Within DFT-r2SCAN, an O vacancy near the Al<sub>2</sub>O<sub>3</sub>-on-Si(001) interface after F addition to the defect (0.2 Å into the amorphous Al2O3 from interface 1, the upper (001) face of Si against Al2O3) (remark: one site in one model; a metastable level in HSE06; the same calculation in HSE06 missed its lab check) is found to have a transition level above valence band of Si (0/-1) of 0.24 eV.
Hf-site Sc (Sc<sub>Hf</sub>) in baddeleyite-type HfO<sub>2</sub> (net spin 1 μB at charge 0 and 0 μB at charge -1) was studied in DFT-HSE06 (remark: the same atoms are lower as another defect; the host also self-traps holes; such energies were too low in their lab check), where its vertical photoionization energy (hole release from charge 0) equals 1.85 eV.
Within RPBE//rev-vdW-DF2, the reaction cyclo[C(CH2CH3)CH2CH2CHCH]* → EtCpH* + H* on Al/Ir-terminated IrAl(110) (EtCpH: 1-ethylcyclopentadiene) (remark: not checked against measurements) is found to have a reaction energy (each species adsorbed separately) of -0.62 eV.
a Ga dangling bond back-bonded to three N atoms near the Al<sub>2</sub>SiO<sub>5</sub>/GaN(0001) interface (0.9 Å into the GaN from interface 1, the Ga face, (0001), of GaN against Al2SiO5, total charge +1, reaction: Ga-H + H on an anion → bare Ga + H2) was studied in HISS (remark: one path at one site in one model; not checked against measurements), where its reverse barrier equals 0.22 eV.